DFT results

[r2SCAN] orthorhombic ThTiB4 [Cmmm, orthorhombic]: density of states N(E) averaged over approximately E_F ± 0.4 eV = 0.293 states/eV per atom
[PBEsol] BaCaGe2O6 [P4/mmm]: density of states N(E) averaged over approximately E_F ± 0.4 eV = 0.019 states/eV per atom
[PBEsol] (010) orthorhombic Ni3AgZn4 surface [Cmmm, orthorhombic], 6.0 Å slab: γ_surf = 2.0 J m⁻²
[HSE06] monoclinic Hf2TiS6 [C2/m, monoclinic], atomically thin sheet, layer count 2: E_vac − E_CBM = 5.3 eV
[r2SCAN] orthorhombic CsK3P2O6F2 [Pmn21, orthorhombic] (remark: doubtful: the cell and its end members may not have kept one structure): mixing enthalpy with respect to Pnma K2PO3F and Pnma Cs2PO3F = 26.08 meV/atom
[PBEsol] willemite-II Si3N4 [I-43d], neutral Si vacancy, 28-atom cell, N-rich: ΔE_f = 8.1 eV
[PBEsol] (100) tetragonal ThNi2P2 surface [P4/nmm, tetragonal], 8.1 Å slab: computed energy band gap = 0.0 eV
[PBEsol] trigonal CdZn5O6 [P3m1, trigonal], Cu_Zn (site 1 of 5), substitution level 1/15 (remark: doubtful: it includes the strain energy of another functional's geometry): substitution energy = 2.7 eV
[PET-OMat-S+D3(BJ) (machine-learned potential)] (001) orthorhombic WMo2Si6 surface [C222, orthorhombic], 13.2 Å slab: γ_surf = 2.4 J m⁻²
[PBEsol] (10-10) hexagonal close-packed Ru surface, 11.7 Å slab: average nearest-neighbor distance = 2.608 Å, height difference between the highest and lowest nuclei in the film = 9.879 Å, closest atom–atom distance = 2.592 Å
[LDA] monoclinic InAlAsSb [Pm, monoclinic]: average volume per atom = 28 Å^3/atom
[PBEsol] orthorhombic TaPtSi2 [Pmn21, orthorhombic]: E_f = -0.5 eV per atom
[revPBE] (111) Cu3Au-type VPt3 surface, 6.7 Å slab: density of states N(E) averaged over approximately E_F ± 0.2 eV = 1.236 states/eV per atom, spin polarization near the Fermi level = 47.02 %, max. atomic spin moment m_s = 1.306 Bohr magnetons
[PBEsol] RbAu4In6 [P-6m2]: density of states N(E) averaged over approximately E_F ± 0.4 eV = 0.332 states/eV per atom
[LDA] monoclinic Sb3GaSe4Te2 [Cm, monoclinic], atomically thin sheet, layer count 2 (remark: doubtful): valence band maximum below the vacuum level = 5.0 eV
[PBE+D3(BJ)] TiPI [P3m1], sheet, 4 layers (remark: doubtful): E_vac − E_F = 3.7 eV